{"formula": "In₄GaPAs₄", "sg": "I-4m2", "xc": "TPSS", "remark": "doubtful: it includes the strain energy of another functional's geometry", "ΔH_f [eV per atom]": -0.2}